Simulation summary

AlSiS [R-3m]
functional: r2SCAN+rVV10
cell volume per atom: 21.4 Å³/atom

Ni6SiO8 [No. 225], temperature: 300
functional: Boltzmann equation in r2SCAN+U
mean phonon Γ/ω at room temperature (r2SCAN+U BTE): 1.50 %
proportion of κ_lat due to intermode phonon tunnelling at room temperature (Boltzmann transport, r²SCAN+U): 2.00 %

Mg3B5C [P-6m2]
functional: DFT-PBEsol
ΔE_f: -0.08 eV per atom

LaCd2ZnP3 [No. 63]
functional: DFT-PBEsol
density ρ: 5.57 g/cm3
energy above the convex hull of competing phases: 0 meV/atom

Au2HgAsP [No. 36]
functional: r2SCAN+rVV10
cell volume per atom: 22.3 Å³/atom

NaMg2Bi2 [C2/m], wavelength: 633, thickness: 10
functional: r2SCAN+rVV10
redness (a*): 6
colour coordinate b*: 11
CIELAB chroma: 13
solar absorptance of a flat surface: 52 %
T_vis (daylight, 10 nm thick film): 61 %
bandwidth of hyperbolic dispersion: 2.01 eV

SrHg3Ti4O12 [No. 146]
functional: HSEsol
calculated smallest direct gap: 3.30 eV
calculated band gap including spin-orbit coupling: 3.21 eV
density ρ: 8.00 g/cm3
energy above the convex hull of competing phases: 41 meV/atom

Er2W3O12 [Ia-3d]
functional: PBE0
static dielectric constant: 7.0

Ti2MoC3 [Immm]
functional: DFT-r2SCAN
net spin moment: 0.00 μB/atom

Mg2CrTa2O8 [No. 2]
functional: r2SCAN+U
density ρ: 6.62 g/cm3
energy above the convex hull of competing phases: 63 meV/atom

ScZr3Ru4 [No. 229]
functional: DFT-r2SCAN
B_0: 186 GPa

Ge2AsSe [R-3m]
functional: DFT-r2SCAN
B_0: 72 GPa